Simulation summary

compound & space group & system & theory & remark & result \\
\hline
amorphous SiO2 with 4.1 F per nm² & - & band of the Si-F stretch of F bonded to Si (4 modes per cell), 1.5 nm² cell & r2SCAN+rVV10 & such values missed their lab check in r2SCAN+rVV10; one small patch, and a learned potential made the glass & harmonic wavenumber of the band's lowest mode 952 cm-1; harmonic wavenumber of the band's highest mode 986 cm-1; harmonic wavenumber (as seen by a field normal to the surface) 973 cm-1; harmonic wavenumber (as seen by a field parallel to the surface) 957 cm-1 \\
NiSi₂ & Fm3̄m & solute Li atoms, rich limits set by the pure elements or spontaneous vacancies, ignoring other compounds & PBEsol on r2SCAN geometries & the same calculation in r2SCAN missed its lab check; may not be converged with the cell's size; this route is in doubt & equilibrium activation energy of diffusion by Si vacancies, from its most stable site (Ni-rich) 1.61 eV; equilibrium activation energy of diffusion by Si vacancies, from its most stable site (Si-rich) 2.29 eV \\